Computed values

[r2SCAN+D3(BJ)] hexagonal Sr3IrN3(0001) surface (P6_3/m, #176), thickness t = 10.5 Å: density of states within about 0.2 eV of the Fermi level = 0.824 states/eV per atom
[r2SCAN+SOC] Ti2GaC MAX phase (P63/mmc), (11-20) surface, 7.6 Å film: density of states within about 0.2 eV of the Fermi level = 0.726 states/eV per atom
[DFT-PBEsol] rhombohedral Ti2GeN(11-20) surface (R-3m, #166), thickness t = 6.0 Å: density of states within about 0.2 eV of the Fermi level = 0.618 states/eV per atom
[DFT (r2SCAN)] orthorhombic Ti3MoGa2(010) surface (Cmmm, #65), thickness t = 12.9 Å: density of states within about 0.2 eV of the Fermi level = 0.716 states/eV per atom
[vdW-DF3-opt2] orthorhombic In4GeS3(100) surface (Pmmn, #59), thickness t = 13.9 Å: density of states within about 0.2 eV of the Fermi level = 0.254 states/eV per atom
[vdW-DF2] orthorhombic RuCo4Ni (Amm2, #38): density of states within about 0.2 eV of the Fermi level = 1.259 states/eV per atom, spin polarisation near the Fermi level = -17.51 %, largest spin moment on one atom = 1.641 μB
[hybrid DFT (HSE06)] rhombohedral Pd2NiSn4(10-11) surface (R-3m, #166), thickness t = 14.4 Å: density of states within about 0.2 eV of the Fermi level = 0.374 states/eV per atom
[DFT (LDA)] hexagonal Ti3ZnN(10-10) surface (P6_3/mmc, #194), thickness t = 9.8 Å: density of states within about 0.2 eV of the Fermi level = 0.871 states/eV per atom
[vdW-DF] CrZn4 (I4/m), (110) surface, 12.6 Å film: density of states within about 0.2 eV of the Fermi level = 0.368 states/eV per atom, spin polarisation near the Fermi level = -16.53 %, largest spin moment on one atom = 3.578 μB
[hybrid DFT (HSE06)] tetragonal ZrNi2Si2(100) surface (I4/mmm, #139), thickness t = 9.3 Å: density of states within about 0.2 eV of the Fermi level = 0.454 states/eV per atom
[r2SCAN+D3(BJ)-ATM] ScV2Ga4 (I4/mmm), (101) surface, 8.0 Å film: density of states within about 0.2 eV of the Fermi level = 0.847 states/eV per atom
[DFT (r2SCAN)] hexagonal Ti3Mo3Ge2Si(10-10) surface (P-62m, #189), thickness t = 6.0 Å: density of states within about 0.2 eV of the Fermi level = 0.863 states/eV per atom